{"formula": "NS2O", "sg": "P-1", "case": "at 2 GPa", "xc": "PET-OMAD-S+D3(BJ) (machine-learned potential)", "V/N [Å³/atom]": 15.1}
{"formula": "WMoCrC3", "sg": "P-6", "xc": "PET-OMat-S (machine-learned potential)", "c44 [GPa]": 239.5, "ν_H": 0.215, "v_L (polycrystal) [km s⁻¹]": 7.946, "transverse elastic wave velocity in the polycrystal [km s⁻¹]": 4.788, "Debye temperature (elastic) [K]": 737.5}
{"formula": "Ba4SeS3I4", "sg": "C2", "xc": "PET-OMat-S (machine-learned potential)", "ΔH_f [eV/atom]": -1.65}
{"formula": "In4As2PSb", "sg": "I-4", "xc": "DFT (PBEsol)", "V/N [Å³/atom]": 28.9}
{"formula": "RbVN2", "sg": "Fd-3m", "xc": "PBEsol+SOC", "arithmetic mean of the Voigt and Reuss shear moduli [GPa]": 37.03, "VRH-averaged elastic modulus E [GPa]": 99.97, "c11 [GPa]": 141.1, "c12 [GPa]": 95.88, "c44 [GPa]": 51.54, "ν_H": 0.350}
{"formula": "B5N2P2Sb", "sg": "R3m", "xc": "DFT (r2SCAN)", "ΔH_f [eV/atom]": 0.16}
{"formula": "AlCu", "sg": "P6/mmm", "xc": "HSEsol", "remark": "doubtful: differences from other cells or methods may come from unequal k-meshes, smearings or other settings; without LO-TO splitting", "top zone-centre optical mode [1/cm]": 354}
{"formula": "Hf2GeN", "sg": "P63/mmc", "xc": "DFT (r2SCAN)", "calculated density [g/cm³]": 12.13, "nearest-neighbor distance averaged over all atoms [Å]": 2.388, "unit cell dimension a [Å]": 3.241, "lattice parameter c [Å]": 13.35, "average distance from the Hf site to its 3 nearest neighbors [Å]": 2.250}
{"formula": "SrScAl2", "sg": "Amm2", "xc": "hybrid DFT (HSE06)", "remark": "without LO-TO splitting", "top zone-centre optical mode [1/cm]": 336}
{"formula": "Ga3AlNSb2As", "sg": "Pm", "xc": "DFT (PBEsol)", "ΔH_f [eV/atom]": -0.13}
{"formula": "Si2Te", "sg": "Cmcm", "case": "at 2 GPa", "xc": "HSE12s", "computed bandgap [eV]": 0.00}
{"formula": "LaWO4", "sg": "Cmmm", "xc": "DFT (PBEsol)", "calculated density [g/cm³]": 7.518, "nearest-neighbor distance averaged over all atoms [Å]": 2.021, "unit cell dimension a [Å]": 7.141, "unit cell dimension b [Å]": 7.145, "lattice parameter c [Å]": 3.348, "average distance from the La site to its 6 nearest neighbors [Å]": 2.381}
{"formula": "Sn2PbSi", "sg": "P3m1", "case": "at p = 1.5 GPa", "xc": "hybrid DFT (HSE06)", "computed bandgap [eV]": 0.00}
{"formula": "SrYGa", "sg": "P4/nmm", "xc": "MS-B86bl", "remark": "doubtful: it includes the strain energy of another functional's geometry", "ΔH_f [eV/atom]": -0.34}
{"formula": "HfMoS3Te", "sg": "P3m1", "case": "at 1 GPa", "xc": "HSE06+D3(BJ)", "computed bandgap [eV]": 0.00}
{"formula": "Zn4SeS3Br4", "sg": "P1", "xc": "DFT (PBEsol)", "B_0 [GPa]": 18}
{"formula": "LaYCo2Ge2Si4", "sg": "Amm2", "xc": "hybrid DFT (HSE06)", "N(E) within ~0.2 eV of E_F [states/eV per atom]": 0.246}
{"formula": "Hf2GaSb3", "sg": "P-4m2", "xc": "OFR2", "N(E) within ~0.2 eV of E_F [states/eV per atom]": 0.359}
{"formula": "CaAu2Al", "sg": "R-3m", "xc": "PET-OMAD-S (machine-learned potential)", "B_0 [GPa]": 58}
{"formula": "SrCaCd2", "sg": "Fm-3m", "case": "on the lattice of SrCaAg2", "xc": "DFT (PBEsol)", "remark": "without LO-TO splitting", "top zone-centre optical mode [1/cm]": 175}
{"formula": "Sc2ZrNbGe2", "sg": "P-4m2", "xc": "hybrid DFT (HSE06)", "computed bandgap [eV]": 0.00}
{"formula": "AlZn3", "sg": "R-3m", "case": "-3% isotropic strain within the (0001) plane", "xc": "PET-OMat-S (machine-learned potential)", "frequency of the lowest Γ-point optical mode (negative values denote imaginary frequencies) [1/cm]": 86.71}
{"formula": "Cs3PS3", "sg": "R3m", "xc": "PET-MAD-S 1.6+D3(BJ) (machine-learned potential)", "ΔH_f [eV/atom]": -1.20}
{"formula": "InAl4P4As", "sg": "R3m", "case": "uniaxial strain ε = +2% along [1-100]", "xc": "DFT (r2SCAN)", "frequency of the lowest Γ-point optical mode (negative values denote imaginary frequencies) [1/cm]": 51.45, "mean electronic dielectric constant ε_∞": 7.906, "zero-frequency electronic refractive index (directional average)": 2.812}